Within transition-state theory on HSE06-D3(BJ)//r2SCAN+rVV10, tricarbonyl(trimethylenemethane)ruthenium adsorbed on a full inhibitor layer of HCOOH (bound by HCOOH + OH* → CHO2* + H2O; 4.1 per nm²), less one molecule per cell, on a-SiO2 (4.1 OH/nm²) (1.45 nm² supercell) (remark: not checked against measurements; one patch of a glass that a learned potential made; the slab has a lower form; with estimated vibrations) is found to have an activation energy for molecular desorption from the Arrhenius equation at 250 °C of 0.48 eV, a base-10 logarithm of the rate constant for desorption of the intact molecule in s⁻¹ at 150 °C of 11.9 and a base-10 logarithm of the rate constant for desorption of the intact molecule in s⁻¹ at 250 °C of 13.0.